DFT results

Formula; Space group; Theory; Energy of mixing from Ag3InAl2Se6 and Li3InAl2Se6 in the I-4 structure [meV/atom]
AgAl4In2Li5Se12; I-4; r2SCAN+D3(BJ); 0.637